Computed values

OH-terminated SiO₂(101) (α-cristobalite, single silanols, 4.9 OH nm⁻²), etch step (*O)3Si(SH) + HF(g) + H2O(g) → (*O)3SiF + H2O(g) + H2S(g) (HF replacing SH, with H2O as the proton's relay), computational cell spanning 1.63 nm² in the surface plane; rev-vdW-DF2//r²SCAN+rVV10 (remark: r2SCAN+rVV10 missed its lab check on barriers); ΔE‡ relative to the adsorbed reactants 1.25 eV